hybrid DFT (HSE06) predicts that Si_Hf in ferroelectric orthorhombic HfO2 (charge -1, spin 1/2, about C1 symmetry, nucleus: Hf with 7 O at 2.10 to 2.25 Å, 3.28 Å from the atom with the most spin) (remark: the electron may be partly the host's own; the isotropic part lacks core polarization) has a smallest-magnitude principal value of the ¹⁷⁷Hf hyperfine tensor of 9.83 MHz, a hafnium-177 hyperfine interaction tensor eigenvalue with the middle absolute value of 10.2 MHz and a ¹⁷⁷Hf HFC principal value Aii (greatest in magnitude) of 12.4 MHz.